orthorhombic Na$_{4}$Ag$_{2}$Br$_{3}$Cl$_{3}$ [Amm2, orthorhombic] by HSE06 (remark: doubtful: it includes the strain energy of another functional's geometry) => mixing enthalpy with respect to I4/mmm Na$_{2}$AgCl$_{3}$ and I4/mmm Na$_{2}$AgBr$_{3}$ 7.067 meV/atom